Calculated properties

ordered Si₀.₅Ge₀.₅O₂ (No. 109) / rigid-ion Morse (force field) / atomic volume 8.9 Å³ per atom